crystal & symmetry & case & method & remark & result & lab value \\
\hline
orthorhombic TiSi & Cmmm, No. 65 & - & PBE & - & density of states within about 0.2 eV of the Fermi level 0.564 states/eV per atom & - \\
tetragonal Ba₂S₃ & I4₁md, No. 109 & (110) surface plane, 6.2 Å thin film & r2SCAN & - & ionization potential 4.14 eV & - \\
tetragonal TaAlPb₂O₆ & P4/mmm, No. 123 & - & PBE & - & lattice constant a 3.987 Å; lattice constant c 7.907 Å & - \\
monoclinic MoNbW₂Ge₂Si₆ & Pm, No. 6 & - & r²SCAN+rVV10 & doubtful: it includes the strain energy of another functional's geometry & formation energy -0.30 eV per atom & - \\
cubic Al₂CoIr & Fm-3m, No. 225 & (110) surface plane, 4.1 Å thin film & RPBE & - & density of states within about 0.2 eV of the Fermi level 1.139 states/eV per atom & - \\
tetragonal TaAs & I4₁md, No. 109 & (100) surface plane, 6.9 Å thin film & PBE & - & mean distance to the nearest neighbour 2.576 Å; distance between the film's outermost nuclei 5.652 Å; shortest distance between two atoms 2.473 Å & - \\
Ti2Ag & I4/mmm & - & LDA & - & lattice constant a 2.852 Å; lattice constant c 11.80 Å; density 7.045 g/cm³; mean distance to the nearest neighbour 2.777 Å; shortest distance between two atoms 2.740 Å & a = 2.95 Å (MoSi2 type (C11b)) \\
tetragonal Cu₂LaGe₂ & I4/mmm, No. 139 & (100) surface plane, 6.4 Å thin film & rev-vdW-DF2 & - & density of states within about 0.2 eV of the Fermi level 0.570 states/eV per atom & - \\
tetragonal Ru₂BaP₂ & I4/mmm, No. 139 & (101) surface plane, 11.4 Å thin film & PBEsol & - & calculated band gap 0.00 eV & - \\
FeMoSi2 & P21 & (100) surface, 13.9 Å film & PBE & doubtful: it includes the strain energy of another functional's geometry & surface energy 2.66 J/m² & - \\
tetragonal Si₂GeSn & P-4m2, No. 115 & neutral interstitial Li (Liᵢ), 32-atom simulation cell & r2SCAN & - & calculated widest gap near the Fermi level 0.416 eV; calculated gap between filled and empty levels 0.000 eV & - \\
NaAg3Li4S4 & P-43m & - & PBE & - & mean electron effective mass 0.20 electron masses & - \\